DFT results

| Compound | Symmetry | System | Theory | Remark | Result |
|---|---|---|---|---|---|
| β-gallium oxide | - | Va(Ga)–Hf(Ga), at Ga sites with 4 O neighbors (average 1.84 Å) and 4 O neighbors (average 1.84 Å), spin moment 2 μB in the +2 charge state and 1 μB in the +1 charge state | HISS | one charge is never the lowest (negative U); the pair isn't bound at some charges; the carrier changes its orbital on the way; one vibration describes it poorly; such barriers missed their lab check, and real ones can be far lower | height of the crossing point above the initial-state minimum in the configuration coordinate diagram, electron capture at q = +2 0.12 eV; ΔE_b for e⁻ capture (Marcus), initial charge state +2 0.20 eV |
| β-Si3N4 | P63/m | Mg on Si's site next to Ti on Si's site, net spin 1 μB at charge +1 and 0 μB at charge 0 | HISS | from an extrapolated curve; such barriers missed their lab check, and real ones can be far lower | classical hole-capture energy barrier from the crossing of the configuration-coordinate curves, initial charge 0 0.03 eV; Marcus activation energy for hole capture by the defect in charge state 0 0.03 eV |
| wurtzite AlN | P63mc | Ge on Al's site next to a vacancy of N, net spin 1 μB at charge -1 and 0 μB at charge -2, in a metastable form at charge -1 | DFT (r2SCAN) | one charge is never the lowest (negative U); such barriers missed their lab check, and real ones can be far lower | height of the crossing point above the initial-state minimum in the configuration coordinate diagram, electron capture at q = -1 0.02 eV; ΔE_b for e⁻ capture (Marcus), initial charge state -1 0.03 eV; Marcus activation energy for hole capture by the defect in charge state -2 1.90 eV |
| 4H-silicon carbide | P6₃mc, #186 | Ti(Si)–P(C), on the quasi-cubic site of C and the quasi-cubic site of Si, net spin 0 μB at charge +1 and 1 μB at charge 0 | hybrid DFT (HSE06) | from an extrapolated curve; such barriers missed their lab check, and real ones can be far lower | height of the crossing point above the initial-state minimum in the configuration coordinate diagram, electron capture at q = +1 0.12 eV |
| monoclinic HfO2 | P21/c | Ti on Hf's site next to interstitial N, net spin 1 μB at charge 0 and 0 μB at charge -1 | hybrid DFT (HSE06) | one charge is never the lowest (negative U); the host also self-traps holes; such barriers missed their lab check, and real ones can be far lower | classical hole-capture energy barrier from the crossing of the configuration-coordinate curves, initial charge -1 0.27 eV; Marcus activation energy for hole capture by the defect in charge state -1 0.18 eV |
| InGaZnO4 | P2/m | Ga on Zn's site next to interstitial O, with its cations ordered, net spin 0 μB at charge +1 and 1 μB at charge 0, in a metastable form at charge +1 | hybrid DFT (HSE06) | a lower electronic state was found; one charge is never the lowest (negative U); the pair isn't bound at some charges; one vibration describes it poorly; from an extrapolated curve; such barriers missed their lab check, and real ones can be far lower | height of the crossing point above the initial-state minimum in the configuration coordinate diagram, electron capture at q = +1 0.77 eV; ΔE_b for e⁻ capture (Marcus), initial charge state +1 0.50 eV; Marcus activation energy for hole capture by the defect in charge state 0 0.12 eV |
| hexagonal gallium nitride | - | Li(Ga)–Ge(Ga), spin state with total moment 1 μB for defect charge 0 and 0 μB for defect charge -1 | DFT (r2SCAN) | such barriers missed their lab check, and real ones can be far lower | height of the crossing point above the initial-state minimum in the configuration coordinate diagram, electron capture at q = 0 0.62 eV |
| bixbyite indium oxide | Ia3̄, #206 | Hᵢ–Zn(In), 6-fold O-coordinated In site, mean distance 2.19 Å, total magnetic moment 1 μB for q = +1 and 0 μB for q = 0, metastable configuration for q = 0 | DFT (r2SCAN) | such barriers missed their lab check, and real ones can be far lower | height of the crossing point above the initial-state minimum in the configuration coordinate diagram, electron capture at q = +1 0.42 eV |
| rutile titanium dioxide | P4₂/mnm, #136 | Au(Ti), magnetic moment 1 μB in charge state 0 and 0 μB in charge state -1, metastable configuration in charge states 0 and -1 | HISS | one charge is never the lowest (negative U); depends on the cell's size; a lower state was found; from an extrapolated curve; such barriers missed their lab check, and real ones can be far lower | height of the crossing point above the initial-state minimum in the configuration coordinate diagram, electron capture at q = 0 0.23 eV |